DFT results

non-spin-polarized r²SCAN+rVV10//rev-vdW-DF2 in VASP predicts that the reaction SiF3N(CH3)2* → SiF2N(CH3)2* + F* on ZrSi2(021) (remark: the same calculation in rev-vdW-DF2 missed its lab check; these minima needn't be the lowest) has a forward reaction barrier relative to the local minimum directly before the TS of 0.398 eV and a reverse activation energy relative to the adjacent product-side local minimum of 0.290 eV.
non-spin-polarized r²SCAN+rVV10//rev-vdW-DF2 in VASP gives the reaction Me-amd* → CH3NC(CH3)NCH2* + H* on η2-CuAl(001) (Me-amd: N,N'-dimethylacetamidinate) (remark: the same calculation in rev-vdW-DF2 missed its lab check; these minima needn't be the lowest) a forward reaction barrier relative to the local minimum directly before the TS of 1.758 eV and a reverse activation energy relative to the adjacent product-side local minimum of 0.886 eV.